1. SO₂ on partially silylated alpha-cristobalite SiO₂(101) with 2.4 OSiMe3 and 2.4 OH per nm², not dissociated, surface concentration 0.61E14 cm-2: r²SCAN+rVV10 (remark: distant slab atoms move, so it may depend on the cell's size; one of several forms of this termination; at best metastable, as a reacted form is lower in r2SCAN+rVV10) net charge of the adsorbed species by Bader partitioning -0.04 e, shift in the local vacuum level above the surface upon adsorption 0.10 eV
2. WCl₅ on β-Si₃N₄(0001) with surface coverages of 6.0 NH₂/nm² and 6.0 NH/nm², not dissociated, surface concentration 0.67E14 cm-2: r²SCAN+rVV10 net charge of the adsorbed species by Bader partitioning -0.21 e, shift in the local vacuum level above the surface upon adsorption 1.21 eV, absolute value of the Hirshfeld magnetic moment on the adsorbate 0.99 μ_B
3. RuOF adsorbed on Ru(0001) precovered with 13.8 Zn per nm², 1.02 nm² cell: rev-vdW-DF2 net charge of the adsorbed species by Bader analysis -1.28 e, ΔΦ (after minus before adsorption) 0.44 eV, highest-frequency harmonic mode of the adsorbate 497 cm-1
4. CH₃C(CH)CH bound to the silicon-terminated (101̄1) face of hexagonal-phase MoSi₂: rev-vdW-DF2 net charge of the adsorbed species by Bader analysis -1.67 e, Δφ on adsorption at 1.07 nm² per adsorbate -0.57 eV, highest-frequency harmonic mode of the adsorbate 3027 cm-1
5. Si5H12 adsorbed on bare Cu(111), coverage 1.14 per nm², intact: r²SCAN+rVV10 (remark: partly dissociated, with a bond stretched by over 18%; at best metastable, as a reacted form is lower in r2SCAN+rVV10; some Bader basins are ill defined) net charge of the adsorbed species by Bader partitioning 0.10 e
6. CH₂NCH on Ni-terminated δ-Ni₂Si(100), axes b < a < c: rev-vdW-DF2 net charge of the adsorbed species by Bader analysis -0.15 e, Δφ on adsorption at 1.05 nm² per adsorbate -0.32 eV, highest-frequency harmonic mode of the adsorbate 2997 cm-1
7. CH2CHC adsorbed on Rh(111): rev-vdW-DF2 net charge of the adsorbed species by Bader analysis -0.36 e, Δφ on adsorption at 1.01 nm² per adsorbate -0.39 eV, highest-frequency harmonic mode of the adsorbate 3030 cm-1
8. Si-terminated C49-TiSi₂(021) slab (cell edges a < c < b) with adsorbed TiI: rev-vdW-DF2 net charge of the adsorbed species by Bader analysis 0.65 e, Δφ on adsorption at 1.36 nm² per adsorbate 0.19 eV, highest-frequency harmonic mode of the adsorbate 312 cm-1
9. adsorbed CH₃CNCH₃ on Al/Ir-terminated IrAl(110): rev-vdW-DF2 net charge of the adsorbed species by Bader analysis -0.50 e, Δφ on adsorption at 1.02 nm² per adsorbate -1.02 eV, highest-frequency harmonic mode of the adsorbate 3060 cm-1
10. adsorbed CF₂ on a fluorinated α-Al₂O₃ (0001) surface carrying 15.3 bridging F atoms per nm², not dissociated, surface concentration 0.73E14 cm-2: r²SCAN+rVV10 net charge of the adsorbed species by Bader partitioning 0.01 e, shift in the local vacuum level above the surface upon adsorption 0.02 eV
11. CH₃C(CH₂)C(CH₂)CH₂ on Al-terminated RuAl(100): rev-vdW-DF2 net charge of the adsorbed species by Bader analysis -2.22 e, Δφ on adsorption at 1.07 nm² per adsorbate 0.47 eV, highest-frequency harmonic mode of the adsorbate 3062 cm-1
12. AlMe2Cl adsorbed on AlN(0001), with NH2 on three in four of the top Al atoms and NH3 on the rest, not dissociated, surface concentration 1.00E14 cm-2: r²SCAN+rVV10 (remark: the slab has an unscreened polarization field) net charge of the adsorbed species by Bader partitioning 0.01 e, shift in the local vacuum level above the surface upon adsorption 1.51 eV
13. RuCp2 adsorbed on amorphous HfO2 with 6.7 OH per nm², not dissociated, surface concentration 0.84E14 cm-2: r²SCAN+rVV10 (remark: one small patch, and a learned potential made the glass) net charge of the adsorbed species by Bader partitioning 0.02 e, shift in the local vacuum level above the surface upon adsorption -0.09 eV
14. H adsorbed on the Ni/Si-terminated NiSi(111) surface with 13.0 preadsorbed Si atoms per nm², simulation cell of 1.54 nm² in the surface plane: rev-vdW-DF2 (remark: the search may have missed a lower arrangement of the layer) net charge of the adsorbed species by Bader analysis -0.63 e, ΔΦ (after minus before adsorption) -0.09 eV, highest-frequency harmonic mode of the adsorbate 2036 cm-1
15. BH₃/monoclinic ZrO₂(1̄11) adsorption system, bare surface, not dissociated, surface concentration 0.75E14 cm-2: r²SCAN+rVV10 net charge of the adsorbed species by Bader partitioning 0.09 e, shift in the local vacuum level above the surface upon adsorption 0.23 eV
16. Pt(MeCp)Me3 adsorbed on a free monolayer of MoS2, with one top S in 16 missing, not dissociated, surface concentration 0.72E14 cm-2: r²SCAN+rVV10 (remark: a bond of the surface opens) net charge of the adsorbed species by Bader partitioning 0.00 e, shift in the local vacuum level above the surface upon adsorption -0.14 eV
17. Hf(NMe2)4 adsorbed on a free monolayer of h-BN, not dissociated, surface concentration 0.74E14 cm-2: r²SCAN+rVV10 net charge of the adsorbed species by Bader partitioning 0.01 e, shift in the local vacuum level above the surface upon adsorption -0.02 eV
18. EtOH adsorbed on Ge(100)-(2×1), with one H on each dimer atom, not dissociated, surface concentration 0.78E14 cm-2: r²SCAN+rVV10 net charge of the adsorbed species by Bader partitioning -0.02 e, shift in the local vacuum level above the surface upon adsorption -0.33 eV
19. SiI₂OC(CH₃)(CHC(CH₃)(O)) on an IrSi(011) surface with an outermost Si layer (Miller indices for b < a < c): rev-vdW-DF2 net charge of the adsorbed species by Bader analysis -0.95 e, Δφ on adsorption at 1.57 nm² per adsorbate -0.17 eV, highest-frequency harmonic mode of the adsorbate 3064 cm-1
20. Ir(211) with adsorbed cyclo-CCH₂CH₂CCHCH₂CH₂CH: rev-vdW-DF2 net charge of the adsorbed species by Bader analysis -0.33 e, Δφ on adsorption at 1.09 nm² per adsorbate -0.95 eV, highest-frequency harmonic mode of the adsorbate 3001 cm-1
21. MoBr4 adsorbed on Mo(110) precovered with 5.3 Br per nm², 1.12 nm² cell: rev-vdW-DF2 (remark: it may split as it lands) net charge of the adsorbed species by Bader analysis -1.03 e, ΔΦ (after minus before adsorption) 0.12 eV, highest-frequency harmonic mode of the adsorbate 237 cm-1
22. Si-terminated HfSi(210) (lattice constants b < c < a) with adsorbed SiBrCl: rev-vdW-DF2 net charge of the adsorbed species by Bader analysis -0.72 e, Δφ on adsorption at 1.07 nm² per adsorbate 0.13 eV, highest-frequency harmonic mode of the adsorbate 345 cm-1
23. GaMe3 adsorbed on hydroxylated bixbyite In2O3(111), with 3.4 bridging OH per nm², not dissociated, surface concentration 0.56E14 cm-2: r²SCAN+rVV10 (remark: at best metastable, as a reacted form is lower in r2SCAN+rVV10) net charge of the adsorbed species by Bader partitioning -0.07 e, shift in the local vacuum level above the surface upon adsorption 0.33 eV
24. H* on a-InGaZnO₄, OH density 6.9 nm⁻², θ = 0.86 nm⁻²: r²SCAN+rVV10 (remark: a self-trapped state could be lower; the gap nearly closes, so it's sensitive to the cell and method; one small patch, and a learned potential made the glass; the surface is metastable, as it has a lower form; a bond of the surface opens) net charge of the adsorbed species by Bader partitioning 0.56 e, shift in the local vacuum level above the surface upon adsorption -0.65 eV, absolute value of the Hirshfeld magnetic moment on the adsorbate 0.00 μ_B